Ti₃HfCN₃ in R3m, at a (0001) biaxial strain of +4.5% by optB86b-vdW => average DOS within approximately ±0.4 eV of the Fermi level 0.380 states/eV per atom
HfSSe in P21/m, sheet, 1 layer by PET-OMat-S+D3(BJ) (machine-learned potential) => cleavage energy 0.4 J m-2
ScCl₃ (scandium(III) chloride) in R-3, substitutional S on the Cl site, 1-in-24 doping, with +1.5% equibiaxial strain parallel to (0001) by DFT-PBEsol => total spin magnetic moment of the cell 1 μB, maximum local spin moment 0.799 μB
InAlS3 in R32 by DFT-PBE => formation energy per atom -0.7 eV per atom